{"compound": "Ba7Al13 (0001) surface", "space_group": "P-3m1", "system": "a half-occupied layer of Ba termination above Al", "method": "r2SCAN", "work function Φ [eV]": 2.21}
{"compound": "Sr2RhIrO6 (001) surface", "space_group": "C2/m", "system": "SrO termination above O and Ir", "method": "r2SCAN", "work function Φ [eV]": 2.20}
{"compound": "CaGa2 (10-12) surface", "space_group": "P6_3/mmc", "system": "Ga termination above Ga and 2 Ca", "method": "r2SCAN", "work function Φ [eV]": 3.28}
{"compound": "U4Al7Si5", "space_group": "I4/mmm", "system": "(001) surface, ending in 4 Al over 4 Al", "method": "r2SCAN", "work function Φ [eV]": 3.98}
{"compound": "ZrV2Ga4 (100) surface", "space_group": "I4/mmm", "system": "2 Ga termination above ZrV2", "method": "r2SCAN", "work function Φ [eV]": 4.52}
{"compound": "Mg2VRh5B2 (310) surface", "space_group": "P4/mbm", "system": "Mg termination above Mg and B", "method": "r2SCAN", "work function Φ [eV]": 4.45}
{"compound": "CaPtSi3 (101) surface", "space_group": "I4mm", "system": "Ca termination above Si", "method": "r2SCAN", "work function Φ [eV]": 2.25}
{"compound": "ScMnFe", "space_group": "Imma", "system": "(101) surface, ending in half a plane of Mn over Sc", "method": "r2SCAN", "work function Φ [eV]": 2.95}
{"compound": "Ba6Pd2Ag (0001) surface", "space_group": "P-31m", "system": "Ag termination above 3 Ba", "method": "r2SCAN", "work function Φ [eV]": 3.06}
{"compound": "ScRu2Al (111) surface", "space_group": "P4/mmm", "system": "ScRu2Al termination above ScRu2Al", "method": "r2SCAN", "work function Φ [eV]": 4.34}
{"compound": "Zr2GaC (0001) surface", "space_group": "R-3m", "system": "Ga termination above Zr", "method": "r2SCAN", "work function Φ [eV]": 4.45}
{"compound": "Y3Co11B4 (10-11) surface", "space_group": "P6/mmm", "system": "Co termination above YCo3B", "method": "r2SCAN", "work function Φ [eV]": 4.07}